Computed values

According to DFT (r2SCAN), NbMoAs4 [Cm] (+2.4% uniaxial strain along [010]) has a lattice constant a of 9.194 Å, a lattice constant b of 3.458 Å, a lattice constant c of 7.713 Å, a density of 7.594 g/cm³, a mean distance to the nearest neighbour of 2.598 Å and a shortest distance from Nb to its first shell of neighbours of 2.663 Å.
At the PBE+U level, Tl<sub>6</sub>FeO<sub>4</sub> [P6<sub>3</sub>mc] shows a lattice constant a of 11.19 Å and a lattice constant c of 5.547 Å.
According to DFT (r2SCAN), Mg<sub>3</sub>SnSe<sub>2</sub>Te<sub>2</sub> [Pmmm] has a lattice constant a of 4.103 Å, a lattice constant b of 5.987 Å, a lattice constant c of 8.252 Å, a density of 4.954 g/cm³, a mean distance to the nearest neighbour of 2.872 Å and a shortest distance from Mg to its first shell of neighbours of 2.799 Å.
At the DFT-PBE level, cubic Co<sub>3</sub>O<sub>4</sub> shows a lattice constant a of 8.101 Å, a density of 6.017 g/cm³, a mean distance to the nearest neighbour of 1.929 Å, a shortest distance from Co to its first shell of neighbours of 1.928 Å and a longest distance from Co to its first shell of neighbours of 1.932 Å. In experiments on Co3O4 (Fd-3m), a = 8.083 Å (spinel) and the density is 6.07 g/cm³ (288 to 298 K).
According to PBE+U, K2Ni2Ta4O13 [C2/m] has a lattice constant a of 15.96 Å, a lattice constant b of 3.935 Å, a lattice constant c of 9.541 Å and a β of the conventional cell of 99.80 °.
At the DFT (LDA) level, Hf<sub>2</sub>Ti<sub>7</sub> [Amm2] shows a lattice constant a of 2.849 Å, a lattice constant b of 13.59 Å, a lattice constant c of 7.894 Å, a density of 7.518 g/cm³, a mean distance to the nearest neighbour of 2.646 Å and a shortest distance from Hf to its first shell of neighbours of 2.598 Å.
At the DFT-PBE level, MoRuSiGe [Pmm2] shows a lattice constant a of 3.023 Å, a lattice constant b of 4.303 Å, a lattice constant c of 12.97 Å, a density of 8.791 g/cm³ and a mean distance to the nearest neighbour of 2.579 Å.
At the PBE+U level, Eu<sub>2</sub>IrPd<sub>3</sub>Si<sub>4</sub> [C222] shows a lattice constant a of 5.981 Å, a lattice constant b of 5.996 Å and a lattice constant c of 10.14 Å.